Compound, Case, Method, Remark, Result
OH-terminated anatase TiO2(001) (4.7 terminal OH nm⁻²), "C atom (bonded to 2 N, and to Ti of the surface) of intact adsorbed 1,3-dimethylimidazol-2-ylidene, coverage 0.78 per nm²", r2SCAN on r2SCAN+rVV10 geometries, "the real surface's full reconstruction is left out; at best metastable, as a reacted form is lower", "Bader effective charge of carbon in the ground state 0.77 e; final-state partial charge on C from Bader analysis, including the charge of the core hole -0.09 e; Bader electrons gained by the adsorbate upon core-hole creation (overestimates the charge transfer) 0.23"
β-Si3N4(0001) surface with 6.0 NH2/nm² and 6.0 NH/nm², "reaction N-InMe(NH2)* + NH3 → N-In(NH2)2* + CH4 (co-reactant's ligand exchange; following N-H* + InMe3 → N-InMe2* + CH4 and then N-InMe2* + NH3 → N-InMe(NH2)* + CH4; the grafted In is bonded to one N and two NH2 of the surface), 1.50 nm² cell", r2SCAN+rVV10, -, slab HOMO energy vs. vacuum before reaction -4.48 eV; position of the initial slab's lowest empty electronic state relative to E_vac -0.90 eV; change in outward electric dipole moment per cell on forming the activated complex from the unreacted surface -0.10 e Å